formula; space group; method; E_f [eV atom⁻¹]
Ge3Sn5; P-43m, no. 215; DFT (LDA); 0.03
Hf3MoC4; Pmmm, no. 47; DFT (r2SCAN); -0.83